Simulation summary

1. SiO2 (I41/amd), (100) surface, 7.0 Å film: PBE+D3 (remark: doubtful: it includes the strain energy of another functional's geometry) E_surf 1.41 J/m2 [experiment: SiO2 (amorphous): mean surface energy = 0.259 J/m² (296 K, surface enthalpy, dried precipitated silica gel, heat of solution calorimetry)]
2. MgSnSTe (R3m), (11-20) surface, 10.1 Å thick layer: DFT (r2SCAN) (remark: doubtful: it includes the strain energy of another functional's geometry) E_surf 0.31 J/m2
3. Ba2TiNbS6 (P-3m1), (10-10) surface, 11.7 Å thick layer: MACE-MPA-0 (machine-learned potential) E_surf 0.25 J/m2
4. AuCuSn2 (P-3m1), (10-10) surface, 11.2 Å film: rev-vdW-DF2 (remark: doubtful: it includes the strain energy of another functional's geometry) E_surf 0.81 J/m2
5. HfMoN2 (P-6m2), (11-20) surface, 4.5 Å thick layer: MACE-MPA-0 (machine-learned potential) E_surf 1.35 J/m2
6. PtNiSi2 (Pmn21), (100) surface, 10.6 Å thick layer: DFT-PBE E_surf 1.57 J/m2
7. Al2PAs (R-3m), (11-20) surface, 9.1 Å thick layer: DFT (r2SCAN) (remark: doubtful: it includes the strain energy of another functional's geometry) E_surf 0.89 J/m2
8. TiPtSi2 (Pmn21), (100) surface, 3.5 Å film: SevenNet-l3i5 (machine-learned potential) E_surf 1.31 J/m2
9. Pt2InAs (Pmn21), (100) surface, 7.4 Å thick layer: DFT (LDA) E_surf 1.29 J/m2
10. RhB (P63/mmc), (10-10) surface, 5.8 Å film: DFT-PBEsol E_surf 2.71 J/m2
11. MgCuAl2 (Cmcm), (001) surface, 14.1 Å film: PET-OMat-S (machine-learned potential) E_surf 1.35 J/m2
12. Mg3SSe2 (P3m1), (11-20) surface, 4.1 Å film: DFT-PBEsol E_surf 0.44 J/m2
13. CuZnAl4 (I422), (100) surface, 12.4 Å film: PET-MAD-S 1.6 (machine-learned potential) E_surf 1.20 J/m2
14. thortveitite-type Cd2V2O7, (110) surface, 10.9 Å thick layer: DFT-PBEsol E_surf 0.45 J/m2
15. Ta2NbSi6 (C222), (001) surface, 19.7 Å thick layer: DFT-PBEsol E_surf 2.66 J/m2
16. marcasite FeTe2, (010) surface, 15.2 Å thick layer: PET-OMat-S (machine-learned potential) E_surf 0.67 J/m2